DFT results

Q: What does G0W0 from r²SCAN (with r²SCAN's spin-orbit coupling added) give for monoclinic ordered RbI1.5Br1.5 in No. 11?
A: The calculated minimum direct band gap (G0W0+SOC) is 3.56 eV and the calculated G₀W₀+SOC gap difference E_g(direct) − E_g(fundamental) is 0.00 eV.

Q: What does G0W0 from r²SCAN (with r²SCAN's spin-orbit coupling added) give for tetragonal BaICl in No. 129?
A: The calculated minimum direct band gap (G0W0+SOC) is 5.61 eV and the calculated G₀W₀+SOC gap difference E_g(direct) − E_g(fundamental) is 0.00 eV.

Q: What does G0W0 from r²SCAN (with r²SCAN's spin-orbit coupling added) give for orthorhombic thallium magnesium fluoride (Tl3Mg2F7) in No. 65?
A: The calculated minimum direct band gap (G0W0+SOC) is 5.63 eV and the calculated G₀W₀+SOC gap difference E_g(direct) − E_g(fundamental) is 0.00 eV.

Task: estimate the G0W0 from r²SCAN (with r²SCAN's spin-orbit coupling added) result for SnBr2 in Pnma.
Answer: calculated minimum direct band gap (G0W0+SOC) 4.10 eV and calculated G₀W₀+SOC gap difference E_g(direct) − E_g(fundamental) 0.09 eV

Q: What does G0W0 from r²SCAN (with r²SCAN's spin-orbit coupling added) give for cotunnite (PbCl2) in Pnma?
A: The calculated minimum direct band gap (G0W0+SOC) is 5.11 eV and the calculated G₀W₀+SOC gap difference E_g(direct) − E_g(fundamental) is 0.16 eV.

Task: estimate the G0W0 from r²SCAN (with r²SCAN's spin-orbit coupling added) result for orthorhombic Sr2OI2 in No. 72.
Answer: calculated minimum direct band gap (G0W0+SOC) 5.14 eV and calculated G₀W₀+SOC gap difference E_g(direct) − E_g(fundamental) 0.00 eV

Task: estimate the G0W0 from r²SCAN result for K4(B3H8)2(B12H12) in C2/m.
Answer: calculated minimum direct band gap (G0W0+SOC) 8.32 eV and calculated G₀W₀+SOC gap difference E_g(direct) − E_g(fundamental) 0.09 eV

Q: What does G0W0 from r²SCAN (with r²SCAN's spin-orbit coupling added) give for tetragonal sodium lanthanum oxide (NaLaO2) in No. 141?
A: The calculated minimum direct band gap (G0W0+SOC) is 5.20 eV and the calculated G₀W₀+SOC gap difference E_g(direct) − E_g(fundamental) is 0.00 eV.

Task: estimate the G0W0 from r²SCAN (with r²SCAN's spin-orbit coupling added) result for hexagonal PbBrCl in No. 189.
Answer: calculated minimum direct band gap (G0W0+SOC) 3.60 eV and calculated G₀W₀+SOC gap difference E_g(direct) − E_g(fundamental) 0.00 eV

Q: What does G0W0 from r²SCAN give for tetragonal potassium sodium aluminum hydride (K4Na2Al2H11) in No. 99?
A: The calculated minimum direct band gap (G0W0+SOC) is 3.04 eV and the calculated G₀W₀+SOC gap difference E_g(direct) − E_g(fundamental) is 0.90 eV.

Task: estimate the G0W0 from r²SCAN (with r²SCAN's spin-orbit coupling added) result for orthorhombic AlOI in No. 29.
Answer: calculated minimum direct band gap (G0W0+SOC) 4.00 eV and calculated G₀W₀+SOC gap difference E_g(direct) − E_g(fundamental) 0.00 eV

Q: What does G0W0 from r²SCAN (with r²SCAN's spin-orbit coupling added) give for orthorhombic ordered TlBr0.5Cl0.5 in No. 38?
A: The calculated minimum direct band gap (G0W0+SOC) is 3.48 eV and the calculated G₀W₀+SOC gap difference E_g(direct) − E_g(fundamental) is 0.07 eV.

Task: estimate the G0W0 from r²SCAN (with r²SCAN's spin-orbit coupling added) result for TlBiF4 in Pmn21.
Answer: calculated minimum direct band gap (G0W0+SOC) 5.84 eV and calculated G₀W₀+SOC gap difference E_g(direct) − E_g(fundamental) 0.38 eV

Q: What does G0W0 from r²SCAN (with r²SCAN's spin-orbit coupling added) give for rhombohedral barium yttrium bismuth oxide (Ba2YBiO6) in No. 148?
A: The calculated minimum direct band gap (G0W0+SOC) is 4.32 eV and the calculated G₀W₀+SOC gap difference E_g(direct) − E_g(fundamental) is 0.00 eV.

Task: estimate the G0W0 from r²SCAN (with r²SCAN's spin-orbit coupling added) result for rhombohedral bismuth gold iodide (BiAu3I6) in No. 146.
Answer: calculated minimum direct band gap (G0W0+SOC) 2.28 eV and calculated G₀W₀+SOC gap difference E_g(direct) − E_g(fundamental) 0.10 eV

Q: What does G0W0 from r²SCAN (with r²SCAN's spin-orbit coupling added) give for orthorhombic LuTeBr in No. 59?
A: The calculated minimum direct band gap (G0W0+SOC) is 2.56 eV and the calculated G₀W₀+SOC gap difference E_g(direct) − E_g(fundamental) is 0.14 eV.

Task: estimate the G0W0 from r²SCAN (with r²SCAN's spin-orbit coupling added) result for tetragonal TlS in No. 140.
Answer: calculated minimum direct band gap (G0W0+SOC) 1.57 eV and calculated G₀W₀+SOC gap difference E_g(direct) − E_g(fundamental) 0.25 eV

Q: What does G0W0 from r²SCAN (with r²SCAN's spin-orbit coupling added) give for monoclinic LiSbS2 in No. 15?
A: The calculated minimum direct band gap (G0W0+SOC) is 0.96 eV and the calculated G₀W₀+SOC gap difference E_g(direct) − E_g(fundamental) is 0.05 eV.

Task: estimate the G0W0 from r²SCAN (with r²SCAN's spin-orbit coupling added) result for rhombohedral Ra2MgTeO6 in No. 166.
Answer: calculated minimum direct band gap (G0W0+SOC) 5.31 eV and calculated G₀W₀+SOC gap difference E_g(direct) − E_g(fundamental) 0.00 eV

Q: What does G0W0 from r²SCAN (with r²SCAN's spin-orbit coupling added) give for rhombohedral ordered RbI0.5Br0.5 in No. 166?
A: The calculated minimum direct band gap (G0W0+SOC) is 6.26 eV and the calculated G₀W₀+SOC gap difference E_g(direct) − E_g(fundamental) is 0.00 eV.

Task: estimate the G0W0 from r²SCAN result for hexagonal potassium phosphide (K3P) in No. 194.
Answer: calculated minimum direct band gap (G0W0+SOC) 1.16 eV and calculated G₀W₀+SOC gap difference E_g(direct) − E_g(fundamental) 0.06 eV

Q: What does G0W0 from r²SCAN (with r²SCAN's spin-orbit coupling added) give for wülfingite (Zn(OH)2)?
A: The calculated minimum direct band gap (G0W0+SOC) is 6.16 eV and the calculated G₀W₀+SOC gap difference E_g(direct) − E_g(fundamental) is 0.00 eV.

Q: What does G0W0 from r²SCAN (with r²SCAN's spin-orbit coupling added) give for cubic perovskite RbHgF3?
A: The calculated minimum direct band gap (G0W0+SOC) is 6.09 eV and the calculated G₀W₀+SOC gap difference E_g(direct) − E_g(fundamental) is 2.76 eV.

Q: What does G0W0 from r²SCAN (with r²SCAN's spin-orbit coupling added) give for orthorhombic cesium gold sulfide (CsAuS) in No. 63?
A: The calculated minimum direct band gap (G0W0+SOC) is 3.54 eV and the calculated G₀W₀+SOC gap difference E_g(direct) − E_g(fundamental) is 0.24 eV.